Computed values

otherwise H-covered Si0.5Ge0.5(001)-2×1, reaction Ge2H6(g) → GeH3* + GeH3* (dissociative adsorption) at the two atoms of one dimer (bare Si and bare Si), 2.46 nm² cell; transition-state theory on RPBE//r2SCAN+rVV10 (remark: r2SCAN+rVV10 missed its lab check on barriers; a lower path may exist; one random arrangement of the alloy); decadic logarithm of the rate per available site in 1/s, from the gas phase over the barrier, at 1 Torr and 400 °C -6.4; decadic logarithm of the rate per available site in 1/s, from the gas phase over the barrier, at 1 Torr and 600 °C -4.6; decadic logarithm of the rate per available site in 1/s, from the gas phase over the barrier, at 1 Torr and 800 °C -3.4; decadic logarithm of the rate per available site in 1/s, from the gas phase over the barrier, at 1 Torr and 1000 °C -2.5
Si(100)-(2×1):H with one H on each dimer atom, etch step (*Si)2(*SiH)GeF + HF(g) → (*Si)(*SiH)GeF2 + *SiH (HF breaking the Ge-Si back bond; Ge in place of the reacting Si atom), A = 1.18 nm² per surface cell; transition-state theory on ωB97M-V//r2SCAN+rVV10 (remark: r2SCAN+rVV10 missed its lab check on barriers); log10 of the rate in s⁻¹ at which a free site reacts over the barrier with the gas at 1 Torr, 25 °C -22.0; log10 of the rate in s⁻¹ at which a free site reacts over the barrier with the gas at 1 Torr, 250 °C -11.2; log10 of the rate in s⁻¹ at which a free site reacts over the barrier with the gas at 1 Torr, 600 °C -5.4; lg(k/s⁻¹) at 25 °C, reactant already adsorbed -20.7; lg(k/s⁻¹) at 250 °C, reactant already adsorbed -6.4; lg(k/s⁻¹) at 600 °C, reactant already adsorbed 1.3
otherwise H-terminated 4H-SiC(0001), reaction SiH3Cl(g) → SiH3* + Cl* (dissociative adsorption) at two neighbouring top atoms (bare Si and bare Si), lateral cell area of 0.98 nm²; transition-state theory on RPBE//r2SCAN+rVV10 (remark: r2SCAN+rVV10 missed its lab check on barriers; a spin crossing wasn't calculated; its electronic state is in doubt); decadic logarithm of the rate per available site in 1/s, from the gas phase over the barrier, at 1 Torr and 1100 °C 1.3; decadic logarithm of the rate per available site in 1/s, from the gas phase over the barrier, at 1 Torr and 1350 °C 1.7; decadic logarithm of the rate per available site in 1/s, from the gas phase over the barrier, at 1 Torr and 1600 °C 2.0
fluorinated monoclinic HfO2(-111), with 18.3 F per nm², ligand transfer F* + AlCl(CH3)2 → CH3* + AlFCl(CH3), which hands CH3 to a top Hf atom (originally bonded to 5 F and 3 O), 1.31 nm² cell; transition-state theory on rev-vdW-DF2//r2SCAN+rVV10 (remark: r2SCAN+rVV10 missed its lab check on barriers; a higher saddle may lie on the way; other bonds change too; the barrier may be largely the molecule's release from another site; the products lie above the transition state; the starting site has a lower form; the surface is metastable, as it has a lower form); log10 of the rate in s⁻¹ at which a free site reacts over the barrier with the gas at 1 Torr, 150 °C -1.0; log10 of the rate in s⁻¹ at which a free site reacts over the barrier with the gas at 1 Torr, 250 °C -1.0; log10 of the rate in s⁻¹ at which a free site reacts over the barrier with the gas at 1 Torr, 350 °C -0.9; lg(k/s⁻¹) at 150 °C, reactant already adsorbed -0.8; lg(k/s⁻¹) at 250 °C, reactant already adsorbed 1.7; lg(k/s⁻¹) at 350 °C, reactant already adsorbed 3.3
GaN(0001), with OH on three in four of the top Ga atoms and H2O on the rest, etch step *Ga + *OH + HCl(g) → *Ga-Cl + H2O(g) (HCl turning OH into H2O), 1.05 nm² cell; transition-state theory on HSE06-D3(BJ)//r2SCAN+rVV10 (remark: not checked against measurements; a higher saddle may lie on the way; other bonds change too; the polar slab has an unscreened field; the products lie above the transition state; the saddle covers only a later part of the step; the saddle may be that of another motion; the surface is metastable, as it has a lower form); log10 of the rate in s⁻¹ at which a free site reacts over the barrier with the gas at 1 Torr, 600 °C 3.7; log10 of the barrier-crossing rate constant in s⁻¹ from the initial state, 25 °C 10.5; log10 of the barrier-crossing rate constant in s⁻¹ from the initial state, 250 °C 11.3; log10 of the barrier-crossing rate constant in s⁻¹ from the initial state, 600 °C 11.7
(101) surface of α-cristobalite SiO2 with 4.9 fluorine atoms per square nanometer, etch step (*O)3SiF + H2O(g) → (*O)2SiF(OH) + *OH (H2O breaking the Si-O back bond), 1.63 nm² slab model; transition-state theory on HSE06-D3(BJ)//r2SCAN+rVV10 (remark: r2SCAN+rVV10 missed its lab check on barriers); log base 10 of the number of barrier crossings per second per open site from the gas at 25 °C and 1 Torr -14.9; log base 10 of the number of barrier crossings per second per open site from the gas at 250 °C and 1 Torr -7.6; log base 10 of the number of barrier crossings per second per open site from the gas at 600 °C and 1 Torr -3.5; log10 of the rate constant in s⁻¹ for passage from the adsorbed state through the TS at 25 °C -9.1; log10 of the rate constant in s⁻¹ for passage from the adsorbed state through the TS at 250 °C -0.4
defective α-AlF3(01-12) surface with one AlF3 added as an ad-unit, ligand transfer F* + SiBr4 → Br* + SiFBr3, which hands Br to the added Al atom (originally bonded to 5 F), A = 1.92 nm² per surface cell; transition-state theory on rev-vdW-DF2//r2SCAN+rVV10 (remark: r2SCAN+rVV10 missed its lab check on barriers; a higher saddle may lie on the way; a lower path may exist; the barrier may be largely the molecule's release from another site); log10 of the rate in s⁻¹ at which a free site reacts over the barrier with the gas at 1 Torr, 150 °C -8.0; log10 of the rate in s⁻¹ at which a free site reacts over the barrier with the gas at 1 Torr, 250 °C -6.2; log10 of the rate in s⁻¹ at which a free site reacts over the barrier with the gas at 1 Torr, 350 °C -5.0; lg(k/s⁻¹) at 150 °C, reactant already adsorbed -2.0; lg(k/s⁻¹) at 250 °C, reactant already adsorbed 0.8; lg(k/s⁻¹) at 350 °C, reactant already adsorbed 2.8
Ge(111), with one H on each top Ge atom, etch step (*Ge)3GeH + H2O(g) → (*Ge)2GeH(OH) + *GeH (H2O breaking the Ge-Ge back bond), 1.25 nm² cell; transition-state theory on r2SCAN+rVV10 (remark: this method missed its lab check on barriers); log base 10 of the number of barrier crossings per second per open site from the gas at 25 °C and 1 Torr -27.3; log base 10 of the number of barrier crossings per second per open site from the gas at 250 °C and 1 Torr -14.5; log base 10 of the number of barrier crossings per second per open site from the gas at 600 °C and 1 Torr -7.5; log10 of the rate constant in s⁻¹ for passage from the adsorbed state through the TS at 25 °C -21.2
H/InN(0001), with the reaction site excluded from the H coverage, reaction Al(CH3)3(g) + NH2* → NH(Al(CH3)2)* + CH4(g) (exchange with a surface group; the two bonds swap partners) at a surface In atom, H on 3 of every 4 surface atoms, including a neighbouring In, 1.30 nm² slab cell; transition-state theory on RPBE//r2SCAN+rVV10 (remark: not checked against measurements; other bonds change too; the surface rearranged as it relaxed); decadic logarithm of the rate per available site in 1/s, from the gas phase over the barrier, at 1 Torr and 400 °C -5.5; decadic logarithm of the rate per available site in 1/s, from the gas phase over the barrier, at 1 Torr and 550 °C -4.4; decadic logarithm of the rate per available site in 1/s, from the gas phase over the barrier, at 1 Torr and 700 °C -3.6
clean GaP(110), reaction PH3(g) → PH2* + H* (dissociative adsorption; PH2 goes to the Ga atom and H to the P atom) at two bonded surface atoms (bare Ga and bare P), 1.25 nm² cell; transition-state theory on r2SCAN+rVV10 (remark: this method missed its lab check on barriers); decadic logarithm of the rate of passage over the barrier (s⁻¹ per empty site) starting from gas at 1 Torr and 400 °C -0.4; decadic logarithm of the rate of passage over the barrier (s⁻¹ per empty site) starting from gas at 1 Torr and 550 °C 0.2; decadic logarithm of the rate of passage over the barrier (s⁻¹ per empty site) starting from gas at 1 Torr and 700 °C 0.6; lg(k/s⁻¹) for passage over the barrier from the adsorbed state at 400 °C 3.8; lg(k/s⁻¹) for passage over the barrier from the adsorbed state at 550 °C 5.4; lg(k/s⁻¹) for passage over the barrier from the adsorbed state at 700 °C 6.6
β-ZrF4(-111), ligand transfer F* + BCl3 → Cl* + BFCl2, which hands Cl to a top Zr atom (originally bonded to 6 F), 1.80 nm² cell; transition-state theory on HSE06-D3(BJ)//r2SCAN+rVV10 (remark: r2SCAN+rVV10 missed its lab check on barriers); log10 of the rate in s⁻¹ at which a free site reacts over the barrier with the gas at 1 Torr, 150 °C 0.6; log10 of the rate in s⁻¹ at which a free site reacts over the barrier with the gas at 1 Torr, 250 °C 0.7; log10 of the rate in s⁻¹ at which a free site reacts over the barrier with the gas at 1 Torr, 350 °C 0.8; lg(k/s⁻¹) at 150 °C, reactant already adsorbed 5.7; lg(k/s⁻¹) at 250 °C, reactant already adsorbed 6.8; lg(k/s⁻¹) at 350 °C, reactant already adsorbed 7.6
H-passivated Si(001)-2×1, except at the reaction site, with a single subsurface Sb atom just below that site, reaction SiHCl3(g) → SiHCl2* + Cl* (dissociative adsorption) at the two atoms of one dimer (bare Si and bare Si), lateral cell area of 2.36 nm²; transition-state theory on rev-vdW-DF2//r2SCAN+rVV10 (remark: r2SCAN+rVV10 missed its lab check on barriers; a lower path may exist); decadic logarithm of the rate per available site in 1/s, from the gas phase over the barrier, at 1 Torr and 400 °C 1.4; decadic logarithm of the rate per available site in 1/s, from the gas phase over the barrier, at 1 Torr and 600 °C 1.5; decadic logarithm of the rate per available site in 1/s, from the gas phase over the barrier, at 1 Torr and 800 °C 1.5; decadic logarithm of the rate per available site in 1/s, from the gas phase over the barrier, at 1 Torr and 1000 °C 1.6; common logarithm of the rate constant in s⁻¹ for the adsorbed reactant to cross the barrier at 400 °C 9.8; common logarithm of the rate constant in s⁻¹ for the adsorbed reactant to cross the barrier at 600 °C 10.3
hydrogen-terminated Si(001)-2×1 surface with one phosphorus atom just beneath the reaction site, reaction Ge2H6(g) + H* → GeH3* + GeH4(g) (exchange with a surface group; the two bonds swap partners) at a surface Si atom, lateral cell area of 2.36 nm²; transition-state theory on r2SCAN+rVV10 (remark: not checked against measurements; a lower path may exist; its electronic state is in doubt); decadic logarithm of the rate per available site in 1/s, from the gas phase over the barrier, at 1 Torr and 400 °C -9.6; decadic logarithm of the rate per available site in 1/s, from the gas phase over the barrier, at 1 Torr and 600 °C -6.6; decadic logarithm of the rate per available site in 1/s, from the gas phase over the barrier, at 1 Torr and 800 °C -4.7; decadic logarithm of the rate per available site in 1/s, from the gas phase over the barrier, at 1 Torr and 1000 °C -3.3; common logarithm of the rate constant in s⁻¹ for the adsorbed reactant to cross the barrier at 400 °C -0.8; common logarithm of the rate constant in s⁻¹ for the adsorbed reactant to cross the barrier at 600 °C 2.6
hydroxylated rutile SnO2 (110) surface with terminal and bridging OH densities of 4.7 and 4.7 nm⁻² respectively, reaction O-H* + ZnCl2 → O-ZnCl* + HCl (first ligand exchange), lateral cell area of 1.29 nm²; transition-state theory on rev-vdW-DF2//r2SCAN+rVV10 (remark: r2SCAN+rVV10 missed its lab check on barriers; a higher saddle may lie on the way; sensitive to the slab's thickness; the products lie above the transition state); decadic logarithm of the rate per available site in 1/s, from the gas phase over the barrier, at 1 Torr and 300 °C 2.6; decadic logarithm of the rate per available site in 1/s, from the gas phase over the barrier, at 1 Torr and 400 °C 2.5; common logarithm of the rate constant in s⁻¹ for the adsorbed reactant to cross the barrier at 100 °C -0.4; common logarithm of the rate constant in s⁻¹ for the adsorbed reactant to cross the barrier at 200 °C 2.3; common logarithm of the rate constant in s⁻¹ for the adsorbed reactant to cross the barrier at 300 °C 4.1; common logarithm of the rate constant in s⁻¹ for the adsorbed reactant to cross the barrier at 400 °C 5.3
clean Si0.25Ge0.75(001)-(2×1) surface, pseudomorphically strained to Si (−3.0% strain), reaction SiH4(g) → SiH3* + H* (dissociative adsorption) at the two atoms of one dimer (bare Si and bare Si), lateral cell area of 2.36 nm²; transition-state theory on RPBE//r2SCAN+rVV10 (remark: r2SCAN+rVV10 missed its lab check on barriers; one random arrangement of the alloy); decadic logarithm of the rate per available site in 1/s, from the gas phase over the barrier, at 1 Torr and 300 °C -1.5; decadic logarithm of the rate per available site in 1/s, from the gas phase over the barrier, at 1 Torr and 400 °C -0.8; decadic logarithm of the rate per available site in 1/s, from the gas phase over the barrier, at 1 Torr and 500 °C -0.3
hydroxyl-terminated α-Al2O3(0001), 15.3 bridging OH per nm², reaction O-AlMe2* + H2O2 → O-AlMe(OMe)* + H2O (oxidant's insertion; following O-H* + AlMe3 → O-AlMe2* + CH4; the grafted Al is bonded to one O and one OH of the surface), lateral cell area of 1.37 nm²; transition-state theory on rev-vdW-DF2//r2SCAN+rVV10 (remark: not checked against measurements); decadic logarithm of the rate per available site in 1/s, from the gas phase over the barrier, at 1 Torr and 400 °C 4.8; common logarithm of the rate constant in s⁻¹ for the adsorbed reactant to cross the barrier at 100 °C 11.4; common logarithm of the rate constant in s⁻¹ for the adsorbed reactant to cross the barrier at 200 °C 11.9
GaAs(100)-(2×2), ending in As dimers with one H each, etch step *AsH + HCl(g) → Cl (on 2 Ga) + *AsH-H (HCl splitting its H-Cl bond), A = 1.28 nm² per surface cell; transition-state theory on ωB97M-V//r2SCAN+rVV10 (remark: not checked against measurements); log10 of the rate in s⁻¹ at which a free site reacts over the barrier with the gas at 1 Torr, 25 °C -9.5; log10 of the rate in s⁻¹ at which a free site reacts over the barrier with the gas at 1 Torr, 250 °C -4.0; log10 of the rate in s⁻¹ at which a free site reacts over the barrier with the gas at 1 Torr, 600 °C -1.0; lg(k/s⁻¹) at 25 °C, reactant already adsorbed -5.2; lg(k/s⁻¹) at 250 °C, reactant already adsorbed 2.3; lg(k/s⁻¹) at 600 °C, reactant already adsorbed 6.3
β-phase Si3N4 (0001) surface functionalized with NH2 at 6.0 groups/nm² and NH at 6.0 groups/nm², etch step (*N)2SiF2 + MeOH(g) → (*N)SiF2(OCH3) + *NH (MeOH breaking the Si-N back bond; once the site has reacted with 1 HF; the site also has a dative bond to *NH2), 1.50 nm² slab model; transition-state theory on r2SCAN+rVV10 (remark: this method missed its lab check on barriers); log base 10 of the number of barrier crossings per second per open site from the gas at 25 °C and 1 Torr -21.4; log base 10 of the number of barrier crossings per second per open site from the gas at 250 °C and 1 Torr -12.1; log base 10 of the number of barrier crossings per second per open site from the gas at 600 °C and 1 Torr -7.0; log10 of the rate constant in s⁻¹ for passage from the adsorbed state through the TS at 25 °C -20.6; log10 of the rate constant in s⁻¹ for passage from the adsorbed state through the TS at 250 °C -7.3; log10 of the rate constant in s⁻¹ for passage from the adsorbed state through the TS at 600 °C -0.2
H-passivated Si(001)-2×1, except at the reaction site, with a single subsurface Sn atom just below that site, reaction Si2H6(g) → SiH3* + SiH3* (dissociative adsorption) at the two atoms of one dimer (bare Si and bare Si), lateral cell area of 2.36 nm²; transition-state theory on rev-vdW-DF2//r2SCAN+rVV10 (remark: r2SCAN+rVV10 missed its lab check on barriers); decadic logarithm of the rate per available site in 1/s, from the gas phase over the barrier, at 1 Torr and 400 °C 0.9; decadic logarithm of the rate per available site in 1/s, from the gas phase over the barrier, at 1 Torr and 600 °C 1.2; decadic logarithm of the rate per available site in 1/s, from the gas phase over the barrier, at 1 Torr and 800 °C 1.5; decadic logarithm of the rate per available site in 1/s, from the gas phase over the barrier, at 1 Torr and 1000 °C 1.7; common logarithm of the rate constant in s⁻¹ for the adsorbed reactant to cross the barrier at 400 °C 8.8; common logarithm of the rate constant in s⁻¹ for the adsorbed reactant to cross the barrier at 600 °C 9.7
bare Ir(111) surface, etch step CCl4(g) → CCl (on 1 Ir) + Cl (on 1 Ir) + 2 Cl (each on 3 Ir) (CCl4 breaking its C-Cl bond), A = 1.02 nm² per surface cell; transition-state theory on RPBE//r2SCAN+rVV10 (remark: not checked against measurements; a structure isn't fully relaxed); log10 of the rate in s⁻¹ at which a free site reacts over the barrier with the gas at 1 Torr, 600 °C -4.3